Simulation summary

Formula	System	Functional	d_Si-F (new bond, product) [Å]
Si(100)(2×1)-H, one H atop each dimer atom	etch step (*Si)2(*SiH)SiH + HF(g) + HF(g) → (*Si)2(*SiH)SiF + HF(g) + H2(g) (HF replacing H, with a second HF as the proton's relay), A = 1.18 nm² per surface cell	r2SCAN+rVV10	1.61
hydroxylated α-cristobalite SiO2(101) with 4.9 single silanols per nm²	etch step (*O)3Si(OH) + SF4(g) → (*O)3SiF + SF3(OH)(g) (SF4 replacing OH), A = 1.63 nm² per surface cell	r2SCAN+rVV10	1.57